Simulation summary

diamond cubic Si (Fd-3m), Ag on Si's site, charge -2, spin 1/2, about C1 symmetry, nucleus: Si with 4 Si at 2.35 to 2.36 Å, 3.84 Å from the atom with the most spin; r2SCAN on HSE06 geometries; net unpaired spin inside the atomic Voronoi polyhedron 0.024 electrons
4H-SiC (P63mc), B on C's site next to B on C's site, 4H polytype, charge +1, spin 1/2, on the quasi-cubic site of C and the quasi-cubic site of C, about C1 symmetry, nucleus: Si with 3 C at 1.88 to 1.89 Å and 1 B at 1.95 Å, 3.46 Å from the atom with the most spin; DD-PBE0 on HSE06 geometries (remark: probably depends on the cell's size); net unpaired spin inside the atomic Voronoi polyhedron 0.013 electrons
beta-silicon nitride (P63/m, hexagonal), As atom occupying a N lattice site, charge -1, spin 1/2, on the N site with 3 Si at a mean 1.74 Å, about C1 symmetry, nucleus: Si with 4 N at 1.72 to 1.80 Å and 1 Si at 2.44 Å, 2.44 Å from the atom with the most spin; HSE06 (remark: this charge is never the stable one); net unpaired spin inside the atomic Voronoi polyhedron 0.177 electrons; s contribution to the site's PAW-sphere spin magnetisation 0.005 electrons; net p-electron spin within the atom's projector augmented-wave sphere 0.040 electrons; d-projected spin magnetization within the atom's PAW sphere 0.034 electrons
zinc-blende SiGe (F-43m, cubic), N atom occupying a Si lattice site, an ordered alloy, charge 0, spin 1/2, about Td symmetry, nucleus: Ge with 1 N at 2.13 Å and 3 Si at 2.44 Å, with the most spin, mean of 4 alike; DD-PBE0 on HSE06 geometries; net unpaired spin inside the atomic Voronoi polyhedron 0.089 electrons
alpha-quartz SiO2 (P3221), Zr on Si's site, charge -1, spin 1/2, about C2 symmetry, nucleus: Zr with 4 O at 2.00 to 2.02 Å, part of the defect and with the most spin; PBEsol on HSE06 geometries (remark: a lower, rearranged state exists); net unpaired spin inside the atomic Voronoi polyhedron 0.522 electrons
wurtzite aluminum nitride, B atom occupying an Al lattice site, charge +1, spin 1/2, about Cs symmetry, nucleus: Al with 4 N at 1.86 to 1.88 Å, 1.88 Å from the atom with the most spin, mean of 2 alike; HSE06; net unpaired spin inside the atomic Voronoi polyhedron 0.000 electrons; s contribution to the site's PAW-sphere spin magnetisation -0.003 electrons; net p-electron spin within the atom's projector augmented-wave sphere -0.005 electrons; d-projected spin magnetization within the atom's PAW sphere 0.004 electrons
alpha-aluminum oxide (R-3c, rhombohedral), Fe atom occupying an Al lattice site, charge +2, spin 3/2, about C3 symmetry, nucleus: Fe with 6 O at 1.80 to 1.91 Å, part of the defect and with the most spin; PBEsol on HSE06 geometries; net unpaired spin inside the atomic Voronoi polyhedron 2.232 electrons
monoclinic hafnia, vacant O site, charge +1, spin 1/2, on the O site with 3 Hf at a mean 2.08 Å, about C1 symmetry, nucleus: Hf with 7 O at 2.04 to 2.25 Å, 3.39 Å from the atom with the most spin; PBEsol on HSE06 geometries; net unpaired spin inside the atomic Voronoi polyhedron 0.005 electrons
monoclinic zirconium dioxide (P21/c, monoclinic), vacant O site neighboring a C atom occupying an O lattice site, charge -1, spin 1/2, on the O site with 4 Zr at a mean 2.21 Å and the O site with 3 Zr at a mean 2.09 Å, about C1 symmetry, nucleus: Zr with 5 O at 2.11 to 2.20 Å and 1 C at 2.12 Å, 4.15 Å from the atom with the most spin; HSE06; net unpaired spin inside the atomic Voronoi polyhedron 0.154 electrons; s contribution to the site's PAW-sphere spin magnetisation 0.009 electrons; net p-electron spin within the atom's projector augmented-wave sphere 0.002 electrons; d-projected spin magnetization within the atom's PAW sphere 0.061 electrons; f-projected spin magnetization within the atom's PAW sphere 0.001 electrons
zinc-blende gallium(III) arsenide (F-43m, cubic), gallium–arsenic divacancy, charge -1, spin 1/2, about Cs symmetry, nucleus: Ga with 4 As at 2.45 to 2.47 Å, 4.07 Å from the atom with the most spin; HSE06 (remark: this charge is never the stable one); net unpaired spin inside the atomic Voronoi polyhedron 0.022 electrons; s contribution to the site's PAW-sphere spin magnetisation 0.006 electrons; net p-electron spin within the atom's projector augmented-wave sphere 0.011 electrons; d-projected spin magnetization within the atom's PAW sphere 0.003 electrons
A-type lanthana, H interstitial neighboring the H interstitial, charge -1, spin 1/2, about C2 symmetry, nucleus: La with 7 O at 2.35 to 2.87 Å and 1 H at 2.66 Å, 4.78 Å from the atom with the most spin, mean of 2 alike; DD-PBE0 on HSE06 geometries (remark: this charge is never the stable one); net unpaired spin inside the atomic Voronoi polyhedron 0.003 electrons
C (Fd-3m), B on C's site next to a vacancy of C, charge -1, spin 1, about C3v symmetry, nucleus: C with 4 C at 1.51 to 1.56 Å, 1.51 Å from the atom with the most spin, mean of 3 alike; r2SCAN on HSE06 geometries; net unpaired spin inside the atomic Voronoi polyhedron -0.008 electrons
zinc-blende GaP (F-43m), vacancy of Ga, charge -1, spin 1, about C3v symmetry, nucleus: P with 4 Ga at 2.36 to 2.37 Å, 3.91 Å from the atom with the most spin, mean of 3 alike; r2SCAN on HSE06 geometries; net unpaired spin inside the atomic Voronoi polyhedron 0.030 electrons
diamond-cubic germanium (Fd-3m, cubic), divacancy (V2), at the measured lattice, charge -1, spin 1/2, about Cs symmetry, nucleus: Ge with 4 Ge at 2.45 to 2.50 Å, 2.5 Å from the atom with the most spin, mean of 2 alike, the lower in isotropic coupling's size of 2 such; HSE06 (remark: this charge is never the stable one; may be spin-contaminated); net unpaired spin inside the atomic Voronoi polyhedron 0.048 electrons; s contribution to the site's PAW-sphere spin magnetisation 0.003 electrons; net p-electron spin within the atom's projector augmented-wave sphere 0.022 electrons; d-projected spin magnetization within the atom's PAW sphere 0.001 electrons
anatase titania (I41/amd, tetragonal), Fe atom occupying a Ti lattice site, charge +1, spin 3/2, about D2d symmetry, nucleus: Ti with 6 O at 1.91 to 2.01 Å, 3.8 Å from the atom with the most spin, mean of 4 alike; r2SCAN on HSE06 geometries (remark: a lower, rearranged state exists); net unpaired spin inside the atomic Voronoi polyhedron 0.004 electrons
wurtzite gallium(III) nitride (P63mc, hexagonal), Fe atom occupying a Ga lattice site, charge 0, spin 5/2, about C3v symmetry, nucleus: Ga with 4 N at 1.94 to 1.95 Å, 3.19 Å from the atom with the most spin, mean of 6 alike; HSE06; net unpaired spin inside the atomic Voronoi polyhedron 0.009 electrons; s contribution to the site's PAW-sphere spin magnetisation 0.002 electrons; net p-electron spin within the atom's projector augmented-wave sphere 0.004 electrons; d-projected spin magnetization within the atom's PAW sphere 0.004 electrons
sinoite (disilicon dinitride oxide), H interstitial neighboring a P atom occupying a Si lattice site, charge -1, spin 1/2, about C1 symmetry, nucleus: Si with 1 O at 1.64 Å and 3 N at 1.70 to 1.72 Å, 2.73 Å from the atom with the most spin; HSE06 (remark: this charge is never the stable one); net unpaired spin inside the atomic Voronoi polyhedron 0.008 electrons; s contribution to the site's PAW-sphere spin magnetisation 0.002 electrons; net p-electron spin within the atom's projector augmented-wave sphere 0.003 electrons; d-projected spin magnetization within the atom's PAW sphere 0.001 electrons
cassiterite (stannic oxide), Fe atom occupying a Sn lattice site, charge +1, spin 3/2, about D2h symmetry, nucleus: Sn with 6 O at 2.06 to 2.09 Å, 5.86 Å from the atom with the most spin, mean of 4 alike; DD-PBE0 on HSE06 geometries (remark: the ground state is unsure); net unpaired spin inside the atomic Voronoi polyhedron 0.000 electrons